DFT results

* Cu (space group Fm-3m), random distribution of Zr on the Cu sublattice, 5.8 defects per 100 lattice sites: PBEsol atomic RMSD from ideal lattice sites 0.13 Å, greatest principal strain in any simulation cell with respect to the perfect crystal of equal volume, uncertain by ≤2 points 0.5 %
* Nb2N (space group P-31m), interstitial Zn: PBEsol on r²SCAN geometries (remark: not checked against measurements; it pushes an atom of N off its site) dissolution energy of Zn, referenced to bulk Zn 4.69 eV
* Si3H8* → SiH3SiHSiH3* + H* over Si-terminated NbSi2(10-12) in the presence of 7.8 CH3 per nm², supercell area of 1.53 nm²: RPBE//rev-vdW-DF2 (remark: the surface itself rearranges; it may split as it lands; the barrier may be too high, as the path starts above the reactants' lowest state; the layer rearranges into a higher form than its reference, and a lower one may exist; may include a further rebuilding of the surface; the reactant is unbound in this method, so this means little) activation energy (E_a) relative to the adsorbed reactant state 2.36 eV
* monoclinic HfO2, Sn-Ba pair (Sn_Hf–Ba_Hf), charge -1, spin 1/2, about C1 symmetry, nucleus: O with 1 O at 2.04 Å and 3 Hf at 2.11 to 2.23 Å, with the most spin: HSE06 ¹⁷O isotropic hyperfine coupling constant -77.7 MHz, uniaxial hyperfine constant b of the oxygen-17 nucleus (A∥ = a + 2b) -89.3 MHz, electric quadrupole interaction constant eQV_zz/h of O-17 -7.61 MHz, EFG asymmetry parameter η 0.19, atomic spin population (Voronoi partitioning) 0.539 electrons, net s-electron spin within the atom's projector augmented-wave sphere 0.013 electrons
* C on Si's site near the interface of SiO2 on 4H-SiC(11-20), 0.6 Å into the amorphous SiO2 from interface 2, at a site bonded to 1 C + 3 O: r2SCAN (remark: one site in one model; shallow levels aren't counted; involves a charge that breaks a bond of the interface's own; its depth differs with its charge) equilibrium defect charge at E_F − E_V = 0, referenced to the 4H-SiC valence band 2 e, lowest-formation-energy charge state at the 4H-SiC conduction band minimum -2 e
* bare (111)-oriented gold surface, ordered monolayer of the phosphonic acid C4H11O3P (R-PO(OH)2 → RPO3* + H2, R = butyl): BEEF-vdW on rev-vdW-DF2 geometries (remark: this kind of calculation missed its lab check; without the herringbone reconstruction) coverage Γ of lowest E per molecule (tested at 3.43, 3.92 and 4.58) 3.92 molecules/nm²
* clean (110)-oriented RuAl surface, surface Ru atom (bonded to H, 6 Al and 4 Ru, and to C and Pt of the adsorbate; 0.3 Å above the adsorbate-free surface's top heavy atom) beside intact adsorbed Pt(MeCp)Me3, coverage 1.00 × 10¹⁴ cm⁻²: r²SCAN on r²SCAN+rVV10 geometries (remark: partly dissociated, with a bond stretched by over 18%; at best metastable, as a reacted form is lower) ground-state partial charge on Ru from Bader analysis -1.34 e, atoms-in-molecules (AIM) charge on Ru with the core vacancy present and its charge counted -1.24 e
* OH-terminated α-cristobalite SiO2(101) with 4.9 OH nm⁻² as single silanols, reaction O-SiH(NMe2)2* + OH → O-SiH(NMe2)(OH)* + NMe2 (ligand's substitution by a radical; following O-H* + SiH(NMe2)3 → O-SiH(NMe2)2* + HNMe2; the grafted Si is bonded to one O of the surface), cell area 1.63 nm²: r²SCAN+rVV10 (remark: not checked against measurements; a higher saddle may lie on the way) energy of the activated complex with the isolated reactants taken as zero -1.83 eV, reverse barrier height measured from the adsorbed product state 0.45 eV, overall activation energy (maximum energy increase from any state to any later state, including desorption) 0.73 eV
* gas-phase dissociative ionization e⁻ + SeMe(NHtBu) → Se(NHtBu)⁺ + CH3 + 2 e⁻: PBE0-D3(BJ)//ωB97X-D3(BJ) (remark: not checked against measurements) thermochemical threshold at 0 K 10.00 eV
* LaCl3(10-10) slab, reaction La(NH2)* + 2 Cl* → La vacancy + LaCl2(NH2)(g) at a top La atom (originally bonded to 8 Cl), 1.96 nm² supercell: r²SCAN+rVV10 (remark: not checked against measurements) energy required for desorption of the etch product 5.07 eV
* a-Si2N2O carrying 1.7 NH2, 3.4 OH and 3.4 NH groups per square nanometre, C atom (in C5HF6O2, which has no bond to the surface; bonded to O and 2 C; one of 2 alike) of reacted hexafluoroacetylacetone (enol) (split into C5HF6O2 (with no bond to the surface) and H (on N)), coverage 0.85 × 10¹⁴ cm⁻²: HSE06 ΔSCF on r²SCAN+rVV10 geometries (remark: not checked against measurements; one small patch, and a learned potential made the glass; the surface is metastable, as it has a lower form; other products may be lower) core-level C 1s binding-energy shift (relative to C bonded to O and 2 C in gaseous Hhfac, a mean over 2 such atoms) -2.69 eV
* Si dangling bond back-bonded to three Si atoms near the HfO2/Si(001) interface, 0.6 Å into the Si from interface 1, the upper (001) face of Si against HfO2, total charge 0, reaction: Si-H + H′2 → Si-H′ + HH′: r²SCAN+rVV10 (remark: one path at one site in one model; an end point may not be fully relaxed; more than one step, with one saddle converged; the same calculation in HSE06 missed its lab check) energy barrier from the initial state to the transition state 2.17 eV, energy of the transition state relative to the final state 2.06 eV